At the PBEsol+DMFT at 600 K with a fixed double counting level, Ti11CrGa6 (P-62m) shows a relative DMFT spectral weight of the magnetic ions at the poorer gap edge (taken as 0 for no gap or a gap set by a wide band) of 0.00 %. According to r²SCAN+rVV10, Pt4InTe7 (P-3m1) (spin-unpolarized) has a density ρ of 9.94 g/cm^3, an atomisation energy per atom of 4.17 eV per atom and a density of states at the Fermi level of 0.353 per eV per atom.